First-principles data

[transition-state theory on rev-vdW-DF2//r2SCAN+rVV10 (no better than guessing on published processes)] bare Mo(110) against amorphous Si3N4 having 4.3 NH2 and 4.3 NH sites per nm², initial uptake of MoO2Cl2 after the inhibitor benzenethiol (100 Pa; a layer with a one-molecule gap in each cell wherever it stays), precursor partial pressure 10 Pa (remark: this method missed its lab check on sticking probabilities; first steps on ideal surfaces, not a film's selectivity; one patch of a glass that a learned potential made; the slab has a lower form; this approach missed its lab check on selectivity; uptake on Mo(110) may be too high): log10 of the uptake rate ratio of Mo(110) to Si3N4 at 550 °C = 6.3